[a mean-field microkinetic model on optB88-vdW//rev-vdW-DF2 (worse than guessing on published processes)] EBCHDRu/HCOOH thermal ALD process for Ru on Ru(0001), doses: 10 Pa for 2 s then 100 Pa for 10 s, with 5 s purges, PhEt: ethylbenzene, chd: 1,3-cyclohexadiene (remark: this model missed its lab check; the model has no sink for the precursor's carbon, so any that stays limits growth; near this end, the cycles swing, perhaps falsely, and their mean is taken): ALD window lower temperature limit, 50–400 °C scan = 400 °C
[a mean-field microkinetic model on r2SCAN+rVV10//rev-vdW-DF2 (worse than guessing on published processes)] thermal ALD of Rh on Rh(111) from Rh(acac)3, then NH3, doses: 10 Pa for 2 s then 100 Pa for 10 s, with 5 s purges, acac: acetylacetonate (remark: this model missed its lab check; the model has no sink for the precursor's carbon, so any that stays limits growth; the slab's lower magnetic state isn't used): ALD window lower temperature limit, 50–400 °C scan = 375 °C
[a mean-field microkinetic model on r2SCAN+rVV10//rev-vdW-DF2 (worse than guessing on published processes)] thermal ALD of Ir on Ir(111) from Ir(EtCp)(chd), then O2, doses: 10 Pa for 2 s then 100 Pa for 10 s, with 5 s purges, chd: 1,3-cyclohexadiene (remark: this model missed its lab check; the model has no sink for the precursor's carbon, so any that stays limits growth): ALD window lower temperature limit, 50–400 °C scan = 300 °C
[a mean-field microkinetic model on rev-vdW-DF2 (worse than guessing on published processes)] thermal atomic layer deposition of Mo on Mo(321) from MoCl5 and B2H6, with MoCl5 dosed first, doses: 10 Pa for 2 s then 100 Pa for 10 s, with 5 s purges (remark: this model missed its lab check; every site acts as a step edge in the model; saturation is unsure, as dense layers rebuild the surface; rests on which adsorbates are assumed to crowd each other; the precursor may go on decomposing, so the real window may end far lower; the film may be impure; by-products leave only because the model's crowding weakens their binding): ALD window lower temperature limit, 50–400 °C scan = 250 °C, ALD window upper limit (scan range 50–400 °C) = 400 °C